According to r2SCAN meta-GGA, delta-Ni2Al3 [P-3m1] has a ⟨ε2^inter⟩ (800–2500 nm) of 16.
According to r2SCAN meta-GGA, Pt₄SiB [C2/m] (remark: metallic, and in good metals electrons carry most of the heat) has a bulk modulus divided by modulus of rigidity of 4.18, a longitudinal wave velocity of 4.46 km/s, a transverse sound velocity of 1.90 km/s, a vm of 2.14 km/s, a TD of 264 K and an amorphous limit of the lattice thermal conductivity of 0.78 W/(m·K).
At the r2SCAN meta-GGA level, MgIrSn [Pnma] shows an ωp of 3.72 eV, an rms band velocity at the Fermi level of 5.60 ×10⁵ m/s, a ρ0λ product of 20.6 ×10⁻¹⁶ Ω m², a lowest plasma frequency ωp of 2.61 eV, a largest intraband plasma frequency of 4.91 eV and a ρλ along the most favorable axis of 11.8 ×10⁻¹⁶ Ω m².
According to r2SCAN meta-GGA, SrCu₄Sn₁₂ [Im3̄] has an absorption cross section per unit volume of a small sphere in water from 400 to 700 nm of 11 μm²/μm³ and an absorption cross section per unit volume of a small sphere in water from 700 to 1350 nm of 2.3 μm²/μm³.